Calculated properties

With LDA, we obtain for Rb₄ZrTiP₄ [I222, No. 23] (remark: doubtful: it includes the strain energy of another functional's geometry) a formation energy of -0.65 eV/atom.
Calculations on C7H3F2Bi [P21/m] with LDA (remark: doubtful: it includes the strain energy of another functional's geometry) yield a formation energy of -0.08 eV/atom.
With HSE06, we obtain for ZrS (zirconium monosulfide) [P6₃mc, No. 186] a formation energy of -1.21 eV/atom.
Calculations on Pb₅SnS₅Te [P3m1, No. 156] with LDA (remark: doubtful: it includes the strain energy of another functional's geometry) yield a formation energy of -0.47 eV/atom.
With r2SCAN+D3(BJ), we obtain for WNb₅Al₂ [P4̄m2, No. 115] (remark: doubtful: it includes the strain energy of another functional's geometry) a formation energy of -0.19 eV/atom.
With LDA, we obtain for Ti₄Ni₄GeSi₃ [Pm, No. 6] (remark: doubtful: it includes the strain energy of another functional's geometry) a formation energy of -0.89 eV/atom.
With GGA-PBEsol, we obtain for CaLa₂RhO₆ [R3̄, No. 148] a formation energy of -2.61 eV/atom.
Calculations on NaHgPS4 [I-4] with BEEF-vdW yield a formation energy of -0.49 eV/atom.
Calculations on Zn₂Si₂As₃Sb [C2, No. 5] with GGA-PBEsol yield a formation energy of -0.09 eV/atom.
With LDA, we obtain for Rh₂CuNiAl₂ [Cmcm, No. 63] (remark: doubtful: it includes the strain energy of another functional's geometry) a formation energy of -0.24 eV/atom.
Calculations on TiNi₂Si₃ [R3m, No. 160] with GGA-PBEsol yield a formation energy of -0.57 eV/atom.
With SevenNet-l3i5 (machine-learned potential), we obtain for Mg₃Ga₂O₆ [R3m, No. 160] a formation energy of -2.25 eV/atom.
With rVV10, we obtain for Ta2ReS3Se3 [Cm] a formation energy of -0.82 eV/atom.
With GGA-PBEsol, we obtain for BeHgGe₂As₄ [I4̄2m, No. 121] a formation energy of -0.02 eV/atom.
Calculations on CoAu₂CuIn [P3m1, No. 156] with r²SCAN (remark: doubtful: it includes the strain energy of another functional's geometry) yield a formation energy of 0.16 eV/atom.
Calculations on NiAgCuAl [Pmmm, No. 47] with SCAN (remark: doubtful: it includes the strain energy of another functional's geometry) yield a formation energy of -0.18 eV/atom.
Calculations on Cd₂Nb₂O₇ (cadmium pyroniobate) [C2/m, No. 12] with MACE-MPA-0 (machine-learned potential) yield a formation energy of -2.19 eV/atom.
Calculations on ZrNi₂Ge₃ [I4/mmm, No. 139] with r²SCAN yield a formation energy of -0.50 eV/atom.
With TPSS, we obtain for Ta₃CoPd₂Ge₃ [Amm2, No. 38] (remark: doubtful: it includes the strain energy of another functional's geometry) a formation energy of -0.38 eV/atom.
Calculations on AgCuF₆ [P312, No. 149] with PET-MAD-S 1.6 (machine-learned potential) yield a formation energy of -1.33 eV/atom.
With GGA-PBEsol, we obtain for BaFeGeO₆ [P312, No. 149] a formation energy of -1.68 eV/atom.
With r2SCAN+SOC, we obtain for Sc₃Zr₂N₄ [R3̄m, No. 166] a formation energy of -1.88 eV/atom.
Calculations on LaBi₂O₄Cl [P4/mmm, No. 123] with SevenNet-l3i5 (machine-learned potential) yield a formation energy of -2.01 eV/atom.
With r2SCAN+D3(BJ), we obtain for Hf₃TiS₅Se₃ [P3m1, No. 156] a formation energy of -1.70 eV/atom.
With r²SCAN, we obtain for ZrIrAl [P-62m] a formation energy of -1.01 eV/atom.
With RPA@r2SCAN, we obtain for VB₃ [R3̄m, No. 166] a formation energy of -0.47 eV/atom.
Calculations on AuPd₂InSn₄ [P3̄m1, No. 164] with GGA-PBEsol yield a formation energy of -0.33 eV/atom.
With WC, we obtain for Y2Sc3GaN6 [Pm] (remark: doubtful: it includes the strain energy of another functional's geometry) a formation energy of -1.60 eV/atom.
Calculations on Hf₁₁Mo [Immm, No. 71] with HSE06 yield a formation energy of 0.08 eV/atom.
Calculations on AgIn₃As₂S₂ [P4̄m2, No. 115] with LDA yield a formation energy of -0.33 eV/atom.
With r²SCAN, we obtain for NiSnPd₃Al [P6̄m2, No. 187] a formation energy of -0.46 eV/atom.
Calculations on Cu5Al7 [Amm2] with HSE06 yield a formation energy of -0.10 eV/atom.